DFT results

Within r2SCAN ΔSCF on r2SCAN+rVV10 geometries, a surface Al atom (bonded to 6 Ru and 2 Al, and to F of the adsorbate; 0.1 Å above the adsorbate-free surface's top heavy atom; one of 2 alike) beside intact adsorbed WF6 on bare RuAl(110) (coverage 1.00 per nm²) (remark: its lab check passed, but had no case like this; partly dissociated, with a bond stretched by over 18%; its calibration, in a metal, may not carry over; at best metastable, as a reacted form is lower) is found to have an Al 2p3/2 core-electron binding energy (CEBE) from E$_{F}$ on a scale anchored to one measured line of 72.42 eV. A surface Al atom (bonded to 4 O, and to F of the adsorbate; 2.4 Å below the adsorbate-free surface's top heavy atom) beside intact adsorbed HF on bare amorphous Al2O3 (coverage 0.90 per nm²) was studied in PBEsol ΔSCF on r2SCAN+rVV10 geometries (remark: its lab check passed, but had no case like this; one small patch, and a learned potential made the glass; its calibration, in a metal, may not carry over; at best metastable, as a reacted form is lower), where its Al 2p3/2 XPS binding energy referred to the vacuum level of the surface before adsorption and calibrated to a single measured peak equals 80.32 eV. A surface Al atom (bonded to 3 N, and to F of the adsorbate; 0.1 Å below the adsorbate-free surface's top heavy atom; one of 2 alike) beside reacted SiF4 (split into F3Si (on Al and N) and F (on Al)) on AlN(10-10) (clean surface) (surface coverage 1.08 nm⁻²) was studied in r2SCAN ΔSCF on r2SCAN+rVV10 geometries (remark: its lab check passed, but had no case like this; its calibration, in a metal, may not carry over; other products may be lower), where its Al 2p3/2 XPS binding energy referred to the vacuum level of the surface before adsorption and calibrated to a single measured peak equals 78.42 eV. Within RPBE ΔSCF on r2SCAN+rVV10 geometries, a surface Al atom (bonded to 6 Ni and 4 Al, and to Cl of the adsorbate; 0.1 Å above the adsorbate-free surface's top heavy atom) beside intact adsorbed MoOCl4 on NiAl(110) (clean surface) (surface coverage 1.08 nm⁻²) (remark: its lab check passed, but had no case like this; may be in another magnetic state; its calibration, in a metal, may not carry over; at best metastable, as a reacted form is lower) is found to have an Al 2p3/2 core-electron binding energy (CEBE) from E$_{F}$ on a scale anchored to one measured line of 72.85 eV.